Calculated properties

scalar-relativistic r2SCAN predicts that the titanium–lead neutral-atom pair in isolation (most stable electronic state found) has a relative energy E_rel of the second-lowest vs. the lowest electronic configuration found at 0.4 Å of 0.79 eV, a relative energy E_rel of the second-lowest vs. the lowest electronic configuration found at 0.45 Å of 0.58 eV, a relative energy E_rel of the second-lowest vs. the lowest electronic configuration found at 0.5 Å of 0.42 eV, a relative energy E_rel of the second-lowest vs. the lowest electronic configuration found at 0.8 Å of 0.09 eV, a relative energy E_rel of the second-lowest vs. the lowest electronic configuration found at 0.9 Å of 0.48 eV and a relative energy E_rel of the second-lowest vs. the lowest electronic configuration found at 1 Å of 0.01 eV. scalar-relativistic r2SCAN predicts that the oxygen–tin neutral-atom pair in isolation (most stable electronic state found) has a relative energy E_rel of the second-lowest vs. the lowest electronic configuration found at 0.45 Å of 0.87 eV, a relative energy E_rel of the second-lowest vs. the lowest electronic configuration found at 0.5 Å of 0.67 eV, a relative energy E_rel of the second-lowest vs. the lowest electronic configuration found at 0.6 Å of 0.74 eV, a relative energy E_rel of the second-lowest vs. the lowest electronic configuration found at 1 Å of 0.65 eV and a relative energy E_rel of the second-lowest vs. the lowest electronic configuration found at 1.1 Å of 0.81 eV. scalar-relativistic r2SCAN gives an isolated pair of neutral Ni and Mo atoms (lowest electronic state found) a relative energy E_rel of the second-lowest vs. the lowest electronic configuration found at 0.3 Å of 0.28 eV, a relative energy E_rel of the second-lowest vs. the lowest electronic configuration found at 0.35 Å of 0.54 eV, a relative energy E_rel of the second-lowest vs. the lowest electronic configuration found at 0.4 Å of 0.12 eV, a relative energy E_rel of the second-lowest vs. the lowest electronic configuration found at 0.45 Å of 0.60 eV, a relative energy E_rel of the second-lowest vs. the lowest electronic configuration found at 0.5 Å of 0.72 eV and a relative energy E_rel of the second-lowest vs. the lowest electronic configuration found at 0.6 Å of 0.33 eV. scalar-relativistic r2SCAN gives the strontium–tantalum neutral-atom pair in isolation (most stable electronic state found) a relative energy E_rel of the second-lowest vs. the lowest electronic configuration found at 2.2 Å of 0.29 eV, a relative energy E_rel of the second-lowest vs. the lowest electronic configuration found at 2.4 Å of 0.38 eV and a relative energy E_rel of the second-lowest vs. the lowest electronic configuration found at 2.6 Å of 0.11 eV. scalar-relativistic r2SCAN gives an isolated pair of neutral Ne and Cl atoms (lowest electronic state found) a relative energy E_rel of the second-lowest vs. the lowest electronic configuration found at 2.8 Å of 0.07 eV. scalar-relativistic r2SCAN gives an isolated pair of neutral Al and Tc atoms (lowest electronic state found) a relative energy E_rel of the second-lowest vs. the lowest electronic configuration found at 1.1 Å of 0.55 eV, a relative energy E_rel of the second-lowest vs. the lowest electronic configuration found at 1.2 Å of 0.31 eV, a relative energy E_rel of the second-lowest vs. the lowest electronic configuration found at 1.3 Å of 0.92 eV, a relative energy E_rel of the second-lowest vs. the lowest electronic configuration found at 1.4 Å of 0.33 eV, a relative energy E_rel of the second-lowest vs. the lowest electronic configuration found at 1.5 Å of 0.06 eV and a relative energy E_rel of the second-lowest vs. the lowest electronic configuration found at 1.6 Å of 0.10 eV. scalar-relativistic r2SCAN predicts that the strontium–gold neutral-atom pair in isolation (most stable electronic state found) has a relative energy E_rel of the second-lowest vs. the lowest electronic configuration found at 0.8 Å of 0.10 eV, a relative energy E_rel of the second-lowest vs. the lowest electronic configuration found at 0.9 Å of 0.64 eV, a relative energy E_rel of the second-lowest vs. the lowest electronic configuration found at 1 Å of 0.70 eV, a relative energy E_rel of the second-lowest vs. the lowest electronic configuration found at 1.1 Å of 0.73 eV, a relative energy E_rel of the second-lowest vs. the lowest electronic configuration found at 1.2 Å of 0.68 eV and a relative energy E_rel of the second-lowest vs. the lowest electronic configuration found at 1.3 Å of 0.54 eV. scalar-relativistic r2SCAN predicts that the potassium–xenon neutral-atom pair in isolation (most stable electronic state found) has a relative energy E_rel of the second-lowest vs. the lowest electronic configuration found at 0.3 Å of 0.16 eV, a relative energy E_rel of the second-lowest vs. the lowest electronic configuration found at 0.8 Å of 0.37 eV, a relative energy E_rel of the second-lowest vs. the lowest electronic configuration found at 1 Å of 0.55 eV, a relative energy E_rel of the second-lowest vs. the lowest electronic configuration found at 1.1 Å of 0.36 eV, a relative energy E_rel of the second-lowest vs. the lowest electronic configuration found at 1.2 Å of 0.67 eV and a relative energy E_rel of the second-lowest vs. the lowest electronic configuration found at 1.3 Å of 0.32 eV. scalar-relativistic r2SCAN predicts that an isolated pair of neutral Mg and Pt atoms (lowest electronic state found) has a relative energy E_rel of the second-lowest vs. the lowest electronic configuration found at 0.6 Å of 0.23 eV, a relative energy E_rel of the second-lowest vs. the lowest electronic configuration found at 0.7 Å of 0.59 eV, a relative energy E_rel of the second-lowest vs. the lowest electronic configuration found at 0.8 Å of 0.36 eV, a relative energy E_rel of the second-lowest vs. the lowest electronic configuration found at 0.9 Å of 0.22 eV, a relative energy E_rel of the second-lowest vs. the lowest electronic configuration found at 1 Å of 0.65 eV and a relative energy E_rel of the second-lowest vs. the lowest electronic configuration found at 1.1 Å of 0.60 eV. scalar-relativistic r2SCAN predicts that the niobium–xenon neutral-atom pair in isolation (most stable electronic state found) has a relative energy E_rel of the second-lowest vs. the lowest electronic configuration found at 0.5 Å of 0.58 eV, a relative energy E_rel of the second-lowest vs. the lowest electronic configuration found at 0.6 Å of 0.07 eV, a relative energy E_rel of the second-lowest vs. the lowest electronic configuration found at 0.7 Å of 0.48 eV, a relative energy E_rel of the second-lowest vs. the lowest electronic configuration found at 0.8 Å of 0.62 eV, a relative energy E_rel of the second-lowest vs. the lowest electronic configuration found at 1.1 Å of 0.94 eV and a relative energy E_rel of the second-lowest vs. the lowest electronic configuration found at 1.2 Å of 0.01 eV. scalar-relativistic r2SCAN gives an isolated pair of neutral Rh atoms (lowest electronic state found) a relative energy E_rel of the second-lowest vs. the lowest electronic configuration found at 0.9 Å of 0.33 eV, a relative energy E_rel of the second-lowest vs. the lowest electronic configuration found at 1 Å of 0.08 eV, a relative energy E_rel of the second-lowest vs. the lowest electronic configuration found at 1.1 Å of 0.23 eV, a relative energy E_rel of the second-lowest vs. the lowest electronic configuration found at 1.2 Å of 0.14 eV, a relative energy E_rel of the second-lowest vs. the lowest electronic configuration found at 1.3 Å of 0.17 eV and a relative energy E_rel of the second-lowest vs. the lowest electronic configuration found at 1.4 Å of 0.35 eV. scalar-relativistic r2SCAN gives the sodium–barium neutral-atom pair in isolation (most stable electronic state found) a relative energy E_rel of the second-lowest vs. the lowest electronic configuration found at 3.5 Å of 0.28 eV. scalar-relativistic r2SCAN predicts that the bromine–technetium neutral-atom pair in isolation (most stable electronic state found) has a relative energy E_rel of the second-lowest vs. the lowest electronic configuration found at 0.3 Å of 0.35 eV, a relative energy E_rel of the second-lowest vs. the lowest electronic configuration found at 0.5 Å of 0.11 eV, a relative energy E_rel of the second-lowest vs. the lowest electronic configuration found at 0.6 Å of 0.86 eV, a relative energy E_rel of the second-lowest vs. the lowest electronic configuration found at 0.7 Å of 0.84 eV, a relative energy E_rel of the second-lowest vs. the lowest electronic configuration found at 0.8 Å of 0.45 eV and a relative energy E_rel of the second-lowest vs. the lowest electronic configuration found at 0.9 Å of 0.28 eV. scalar-relativistic r2SCAN predicts that the titanium–nickel neutral-atom pair in isolation (most stable electronic state found) has a relative energy E_rel of the second-lowest vs. the lowest electronic configuration found at 0.9 Å of 0.01 eV, a relative energy E_rel of the second-lowest vs. the lowest electronic configuration found at 1 Å of 0.02 eV, a relative energy E_rel of the second-lowest vs. the lowest electronic configuration found at 1.1 Å of 0.01 eV, a relative energy E_rel of the second-lowest vs. the lowest electronic configuration found at 1.2 Å of 0.01 eV, a relative energy E_rel of the second-lowest vs. the lowest electronic configuration found at 1.3 Å of 0.06 eV and a relative energy E_rel of the second-lowest vs. the lowest electronic configuration found at 1.4 Å of 0.15 eV. scalar-relativistic r2SCAN gives the xenon–tungsten neutral-atom pair in isolation (most stable electronic state found) a relative energy E_rel of the second-lowest vs. the lowest electronic configuration found at 3.25 Å of 0.78 eV. scalar-relativistic r2SCAN predicts that the beryllium–silver neutral-atom pair in isolation (most stable electronic state found) has a relative energy E_rel of the second-lowest vs. the lowest electronic configuration found at 0.8 Å of 0.37 eV, a relative energy E_rel of the second-lowest vs. the lowest electronic configuration found at 0.9 Å of 0.62 eV, a relative energy E_rel of the second-lowest vs. the lowest electronic configuration found at 1 Å of 0.74 eV, a relative energy E_rel of the second-lowest vs. the lowest electronic configuration found at 1.1 Å of 0.83 eV, a relative energy E_rel of the second-lowest vs. the lowest electronic configuration found at 1.2 Å of 0.90 eV and a relative energy E_rel of the second-lowest vs. the lowest electronic configuration found at 1.3 Å of 0.97 eV. scalar-relativistic r2SCAN gives the sodium–gallium neutral-atom pair in isolation (most stable electronic state found) a relative energy E_rel of the second-lowest vs. the lowest electronic configuration found at 2.6 Å of 0.24 eV. scalar-relativistic r2SCAN gives the argon–molybdenum neutral-atom pair in isolation (most stable electronic state found) a relative energy E_rel of the second-lowest vs. the lowest electronic configuration found at 0.7 Å of 0.76 eV, a relative energy E_rel of the second-lowest vs. the lowest electronic configuration found at 0.8 Å of 0.58 eV, a relative energy E_rel of the second-lowest vs. the lowest electronic configuration found at 1.1 Å of 0.40 eV, a relative energy E_rel of the second-lowest vs. the lowest electronic configuration found at 1.2 Å of 0.11 eV, a relative energy E_rel of the second-lowest vs. the lowest electronic configuration found at 1.3 Å of 0.35 eV and a relative energy E_rel of the second-lowest vs. the lowest electronic configuration found at 1.4 Å of 0.79 eV. scalar-relativistic r2SCAN gives the chromium–bromine neutral-atom pair in isolation (most stable electronic state found) a relative energy E_rel of the second-lowest vs. the lowest electronic configuration found at 0.25 Å of 0.53 eV, a relative energy E_rel of the second-lowest vs. the lowest electronic configuration found at 0.3 Å of 0.94 eV, a relative energy E_rel of the second-lowest vs. the lowest electronic configuration found at 0.35 Å of 0.42 eV, a relative energy E_rel of the second-lowest vs. the lowest electronic configuration found at 0.4 Å of 0.40 eV, a relative energy E_rel of the second-lowest vs. the lowest electronic configuration found at 0.45 Å of 0.03 eV and a relative energy E_rel of the second-lowest vs. the lowest electronic configuration found at 0.5 Å of 0.33 eV. scalar-relativistic r2SCAN gives the neon–tellurium neutral-atom pair in isolation (most stable electronic state found) a relative energy E_rel of the second-lowest vs. the lowest electronic configuration found at 0.2 Å of 0.46 eV, a relative energy E_rel of the second-lowest vs. the lowest electronic configuration found at 0.25 Å of 0.24 eV, a relative energy E_rel of the second-lowest vs. the lowest electronic configuration found at 0.3 Å of 0.16 eV, a relative energy E_rel of the second-lowest vs. the lowest electronic configuration found at 1.8 Å of 0.79 eV, a relative energy E_rel of the second-lowest vs. the lowest electronic configuration found at 2 Å of 0.05 eV and a relative energy E_rel of the second-lowest vs. the lowest electronic configuration found at 2.2 Å of 0.54 eV. scalar-relativistic r2SCAN gives an isolated pair of neutral V and Cd atoms (lowest electronic state found) a relative energy E_rel of the second-lowest vs. the lowest electronic configuration found at 1.4 Å of 0.70 eV, a relative energy E_rel of the second-lowest vs. the lowest electronic configuration found at 1.5 Å of 0.91 eV, a relative energy E_rel of the second-lowest vs. the lowest electronic configuration found at 1.6 Å of 0.98 eV, a relative energy E_rel of the second-lowest vs. the lowest electronic configuration found at 1.8 Å of 0.51 eV, a relative energy E_rel of the second-lowest vs. the lowest electronic configuration found at 2 Å of 0.09 eV and a relative energy E_rel of the second-lowest vs. the lowest electronic configuration found at 2.2 Å of 0.09 eV. scalar-relativistic r2SCAN gives an isolated pair of neutral Be and Na atoms (lowest electronic state found) a relative energy E_rel of the second-lowest vs. the lowest electronic configuration found at 2 Å of 0.14 eV, a relative energy E_rel of the second-lowest vs. the lowest electronic configuration found at 2.2 Å of 0.38 eV, a relative energy E_rel of the second-lowest vs. the lowest electronic configuration found at 2.4 Å of 0.57 eV and a relative energy E_rel of the second-lowest vs. the lowest electronic configuration found at 2.6 Å of 0.73 eV. scalar-relativistic r2SCAN gives the lithium–cesium neutral-atom pair in isolation (most stable electronic state found) a relative energy E_rel of the second-lowest vs. the lowest electronic configuration found at 0.45 Å of 0.39 eV, a relative energy E_rel of the second-lowest vs. the lowest electronic configuration found at 0.5 Å of 0.09 eV, a relative energy E_rel of the second-lowest vs. the lowest electronic configuration found at 0.6 Å of 0.07 eV, a relative energy E_rel of the second-lowest vs. the lowest electronic configuration found at 0.7 Å of 0.51 eV, a relative energy E_rel of the second-lowest vs. the lowest electronic configuration found at 0.8 Å of 0.53 eV and a relative energy E_rel of the second-lowest vs. the lowest electronic configuration found at 0.9 Å of 0.42 eV. scalar-relativistic r2SCAN predicts that an isolated pair of neutral Ru and Te atoms (lowest electronic state found) has a relative energy E_rel of the second-lowest vs. the lowest electronic configuration found at 0.35 Å of 0.01 eV, a relative energy E_rel of the second-lowest vs. the lowest electronic configuration found at 0.45 Å of 0.21 eV, a relative energy E_rel of the second-lowest vs. the lowest electronic configuration found at 0.6 Å of 0.04 eV, a relative energy E_rel of the second-lowest vs. the lowest electronic configuration found at 0.7 Å of 0.42 eV, a relative energy E_rel of the second-lowest vs. the lowest electronic configuration found at 0.9 Å of 0.50 eV and a relative energy E_rel of the second-lowest vs. the lowest electronic configuration found at 1 Å of 0.36 eV. scalar-relativistic r2SCAN predicts that the iron–thallium neutral-atom pair in isolation (most stable electronic state found) has a relative energy E_rel of the second-lowest vs. the lowest electronic configuration found at 0.35 Å of 0.10 eV, a relative energy E_rel of the second-lowest vs. the lowest electronic configuration found at 0.4 Å of 0.65 eV, a relative energy E_rel of the second-lowest vs. the lowest electronic configuration found at 0.9 Å of 0.28 eV, a relative energy E_rel of the second-lowest vs. the lowest electronic configuration found at 1 Å of 0.27 eV, a relative energy E_rel of the second-lowest vs. the lowest electronic configuration found at 1.1 Å of 0.97 eV and a relative energy E_rel of the second-lowest vs. the lowest electronic configuration found at 1.2 Å of 0.52 eV. scalar-relativistic r2SCAN gives the calcium–molybdenum neutral-atom pair in isolation (most stable electronic state found) a relative energy E_rel of the second-lowest vs. the lowest electronic configuration found at 2 Å of 0.27 eV, a relative energy E_rel of the second-lowest vs. the lowest electronic configuration found at 2.2 Å of 0.45 eV, a relative energy E_rel of the second-lowest vs. the lowest electronic configuration found at 2.4 Å of 0.29 eV, a relative energy E_rel of the second-lowest vs. the lowest electronic configuration found at 2.6 Å of 0.05 eV and a relative energy E_rel of the second-lowest vs. the lowest electronic configuration found at 2.8 Å of 0.44 eV. scalar-relativistic r2SCAN predicts that an isolated pair of neutral Cl and Nb atoms (lowest electronic state found) has a relative energy E_rel of the second-lowest vs. the lowest electronic configuration found at 0.8 Å of 0.86 eV, a relative energy E_rel of the second-lowest vs. the lowest electronic configuration found at 0.9 Å of 0.38 eV, a relative energy E_rel of the second-lowest vs. the lowest electronic configuration found at 1 Å of 0.46 eV, a relative energy E_rel of the second-lowest vs. the lowest electronic configuration found at 1.1 Å of 0.01 eV, a relative energy E_rel of the second-lowest vs. the lowest electronic configuration found at 1.2 Å of 0.05 eV and a relative energy E_rel of the second-lowest vs. the lowest electronic configuration found at 1.3 Å of 0.40 eV. scalar-relativistic r2SCAN predicts that the cadmium–barium neutral-atom pair in isolation (most stable electronic state found) has a relative energy E_rel of the second-lowest vs. the lowest electronic configuration found at 1.8 Å of 0.81 eV, a relative energy E_rel of the second-lowest vs. the lowest electronic configuration found at 2 Å of 0.60 eV, a relative energy E_rel of the second-lowest vs. the lowest electronic configuration found at 2.2 Å of 0.38 eV, a relative energy E_rel of the second-lowest vs. the lowest electronic configuration found at 2.4 Å of 0.17 eV, a relative energy E_rel of the second-lowest vs. the lowest electronic configuration found at 2.6 Å of 0.04 eV and a relative energy E_rel of the second-lowest vs. the lowest electronic configuration found at 2.8 Å of 0.24 eV. scalar-relativistic r2SCAN predicts that the lithium–cadmium neutral-atom pair in isolation (most stable electronic state found) has a relative energy E_rel of the second-lowest vs. the lowest electronic configuration found at 0.125 Å of 0.90 eV, a relative energy E_rel of the second-lowest vs. the lowest electronic configuration found at 0.15 Å of 0.87 eV, a relative energy E_rel of the second-lowest vs. the lowest electronic configuration found at 0.2 Å of 0.70 eV, a relative energy E_rel of the second-lowest vs. the lowest electronic configuration found at 0.25 Å of 0.05 eV, a relative energy E_rel of the second-lowest vs. the lowest electronic configuration found at 0.3 Å of 0.60 eV and a relative energy E_rel of the second-lowest vs. the lowest electronic configuration found at 0.35 Å of 0.69 eV. scalar-relativistic r2SCAN gives the hydrogen–molybdenum neutral-atom pair in isolation (most stable electronic state found) a relative energy E_rel of the second-lowest vs. the lowest electronic configuration found at 0.05 Å of 0.32 eV, a relative energy E_rel of the second-lowest vs. the lowest electronic configuration found at 0.07 Å of 0.55 eV, a relative energy E_rel of the second-lowest vs. the lowest electronic configuration found at 0.1 Å of 0.89 eV, a relative energy E_rel of the second-lowest vs. the lowest electronic configuration found at 0.15 Å of 0.97 eV, a relative energy E_rel of the second-lowest vs. the lowest electronic configuration found at 0.2 Å of 0.72 eV and a relative energy E_rel of the second-lowest vs. the lowest electronic configuration found at 0.25 Å of 0.68 eV. scalar-relativistic r2SCAN predicts that the vanadium–thallium neutral-atom pair in isolation (most stable electronic state found) has a relative energy E_rel of the second-lowest vs. the lowest electronic configuration found at 2 Å of 0.57 eV, a relative energy E_rel of the second-lowest vs. the lowest electronic configuration found at 2.2 Å of 0.60 eV and a relative energy E_rel of the second-lowest vs. the lowest electronic configuration found at 2.4 Å of 0.47 eV. scalar-relativistic r2SCAN gives an isolated pair of neutral Mn and Ga atoms (lowest electronic state found) a relative energy E_rel of the second-lowest vs. the lowest electronic configuration found at 1.3 Å of 0.69 eV, a relative energy E_rel of the second-lowest vs. the lowest electronic configuration found at 1.8 Å of 0.95 eV, a relative energy E_rel of the second-lowest vs. the lowest electronic configuration found at 2 Å of 0.46 eV and a relative energy E_rel of the second-lowest vs. the lowest electronic configuration found at 2.2 Å of 0.08 eV.